DFT results

Task: estimate the r2SCAN result for trigonal GaSnAsO6 (No. 149).
Answer: net spin moment 0.00 Bohr magnetons per atom

Task: estimate the r2SCAN+rVV10 result for ZnAlAsSe (Pmm2).
Answer: net spin moment 0.00 Bohr magnetons per atom

Task: estimate the r2SCAN result for hexagonal PtBe4Al (No. 186).
Answer: net spin moment 0.00 Bohr magnetons per atom

Task: estimate the HSE06 result for monoclinic ZnRuS4 (No. 14).
Answer: net spin moment 0.00 Bohr magnetons per atom

Task: estimate the PBEsol result for Na2Al4O7 (P-3).
Answer: net spin moment 0.00 Bohr magnetons per atom

Task: estimate the r2SCAN result for cubic ScZrH6 (No. 200).
Answer: net spin moment 0.00 Bohr magnetons per atom

Task: estimate the r2SCAN result for tetragonal ordered ZnSb1.5As0.5 (No. 76).
Answer: net spin moment 0.00 Bohr magnetons per atom

Q: What does r2SCAN+rVV10 give for tetragonal IrPdPt (No. 129)?
A: The net spin moment is 0.00 Bohr magnetons per atom.

Q: What does r2SCAN give for Tl4AgGaTe4 (C2)?
A: The net spin moment is 0.00 Bohr magnetons per atom.

Q: What does r2SCAN give for orthorhombic K3As7 (No. 36)?
A: The net spin moment is 0.00 Bohr magnetons per atom.

Task: estimate the r2SCAN+rVV10 result for Na3TlF6 (P31c).
Answer: net spin moment 0.00 Bohr magnetons per atom

Q: What does HSEsol give for orthorhombic HgGe5Si2SbAs (No. 44)?
A: The net spin moment is 0.00 Bohr magnetons per atom.

Task: estimate the r2SCAN result for tetragonal KDyF4 (No. 123) (remark: 4f moments left out).
Answer: net spin moment 0.00 Bohr magnetons per atom

Task: estimate the r2SCAN result for tetragonal Pd2SeI2 (No. 141).
Answer: net spin moment 0.00 Bohr magnetons per atom

Q: What does r2SCAN give for orthorhombic Ru3O8 (No. 51)?
A: The net spin moment is 0.00 Bohr magnetons per atom.

Task: estimate the vdW-DF3-opt2 result for rhombohedral ordered GaTe0.5Se0.5 (No. 160).
Answer: net spin moment 0.00 Bohr magnetons per atom

Q: What does r2SCAN give for ZnReN3 (R3c)?
A: The net spin moment is 0.00 Bohr magnetons per atom.

Task: estimate the r2SCAN result for orthorhombic MgIn2O4 (No. 74).
Answer: net spin moment 0.00 Bohr magnetons per atom

Task: estimate the r2SCAN result for Ta2OF4 (Im-3m).
Answer: net spin moment 0.09 Bohr magnetons per atom

Q: What does HSE06+D3 give for monoclinic AgSi2As3 (No. 9)?
A: The net spin moment is 0.00 Bohr magnetons per atom.

Q: What does r2SCAN give for La2Y2O5 (R-3m)?
A: The net spin moment is 0.00 Bohr magnetons per atom.

Task: estimate the r2SCAN result for orthorhombic HgIn3C2 (No. 51).
Answer: net spin moment 0.00 Bohr magnetons per atom

Q: What does r2SCAN give for orthorhombic La2AcRhO7 (No. 63) (remark: the magnetic order is undecided)?
A: The net spin moment is 0.18 Bohr magnetons per atom.

Q: What does PBEsol give for tetragonal CaRe4B4 (No. 86)?
A: The net spin moment is 0.00 Bohr magnetons per atom.